At the DFT-HSE06 level, Ca2GdO3 (#164) (remark: not the ground state) shows a calculated E_gap of 0.00 eV.

At the rVV10 level, ordered PdSe1.75S0.25 (#156) shows a ΔEf of -0.27 eV atom⁻¹.

According to r2SCAN+D3(BJ), As2Te5 (C2/m) has a cell parameter a of 14.01 Å, a unit-cell parameter b of 4.006 Å, a lattice constant c of 9.487 Å, a mass density of 5.904 g/cm^3, an average nearest-neighbor distance ⟨dNN⟩ of 2.717 Å and a β (conventional cell) of 123.7 deg.

According to DFT-r2SCAN, Hg7S4Te3 (#160) has a minimum optical phonon frequency ω_min at the Γ point (imaginary modes negative) of 12.68 cm⁻¹.

According to DFT-r2SCAN, PbCdSn2Se4 (#47) (remark: without LO-TO splitting) has a highest optical phonon frequency at Γ of 149 cm⁻¹.

At the DFT (LDA) level, B20 PtAl (P213) shows a density of states within about 0.2 eV of the Fermi energy of 0.198 states/eV per atom.

According to OFR2, Nb3Ru (#223) has a cell volume per atom of 16.7 Å3/atom.

According to mTASK, CuAsO4 (#82) has a calculated minimum direct band gap of 1.463 eV.

At the DFT-PBEsol level, SrYRu2Si2 (#99) shows an electrical resistivity at 300 K of 62.4 μΩ·cm.

At the PET-OMAD-S (machine-learned potential) level, VMo (Cmmm) shows a K0 of 217 GPa.

At the TM level, MgZrIrIn (#216) (-1.5% uniaxial deformation along [110]) shows a cell volume per atom of 17.6 Å3/atom.

According to MS-PBEl, Hf2GeN (#194) has a ΔEf of -1.11 eV atom⁻¹.

According to DFT-r2SCAN, Al3NP2 (#115) (+1.5% uniaxial deformation along [001]) has a strain energy Es of 1.031 meV atom⁻¹ and a uniaxial tensile stress (negative in compression) of 1.428 GPa.

According to PET-OMat-S (machine-learned potential), MoP2 (#12) (under biaxial strain of -1.5% in the (001) plane) has a cell volume per atom of 14.4 Å3/atom.

According to B1WC, PbMgZn2Se2Te2 (#8) has a calculated E_gap of 1.78 eV.

According to DFT-r2SCAN, Ti3MnAu8 (Immm) has a ΔEf of -0.45 eV atom⁻¹.